compound & space group & case & functional & remark & result \\
\hline
Hg$_5$CdS$_5$Se & P3m1 & - & vdW-DF3-opt2 & - & ΔE$_f$ -0.26 eV atom⁻¹ \\
In5GaP3Sb3 & Pmm2 & - & PBEsol & doubtful & Im(ñ) at 589 nm 1.271 \\
Ba$_2$C$_2$Br & C2/c & - & r2SCAN & - & ΔE$_f$ -0.98 eV atom⁻¹ \\
SnSr$_2$I$_6$ & R-3m & at 3 GPa & r²SCAN+D3(BJ) & - & average volume per atom 38.2 Å3/atom \\
chalcopyrite silver aluminum disulfide & - & +3% shear deformation between [110] and [001] & PET-OMAD-S (machine-learned potential) & - & E$_{strain}$ 1.312 meV per atom; shear stress σ$_s$ 0.690 GPa \\
BAl$_3$P$_3$As & P3m1 & - & MACE-MPA-0 (machine-learned potential) & - & average volume per atom 19.2 Å3/atom \\
Ag$_2$Au$_6$Mn & C2/m & -1.2% isotropic strain within the (100) plane & HSE06 & - & calculated electronic band gap 0.00 eV \\
C$_4$H$_4$O$_2$ & P-1 & at 2 GPa & rVV10 & doubtful & electron effective mass 2.82 m₀ \\
In$_8$N$_3$As$_4$Sb & P3m1 & - & PBEsol & - & ΔE$_f$ 0.12 eV atom⁻¹ \\
ZnRu$_4$Cr$_3$ & R-3m & - & PET-OMat-S (machine-learned potential) & - & G$_{Hill}$ 81.29 GPa; Young's modulus E in the Hill approximation 217.2 GPa; elastic constant C$_{11}$ 369.1 GPa; elastic constant C$_{12}$ 161.7 GPa; elastic constant C$_{13}$ 141.3 GPa; elastic constant C$_{33}$ 363.3 GPa \\
C$_6$H$_8$F$_4$Hg$_2$N$_2$ & P-1 & - & rVV10 & - & bulk modulus B 28 GPa \\
FeK$_2$O$_2$F$_4$ & C2/m & - & MACE-MPA-0 (machine-learned potential) & doubtful: it relaxed to a cell whose proportions differ from the given one's by over 8% & softest optical mode frequency at q = 0 (negative if unstable) -194.1 1/cm \\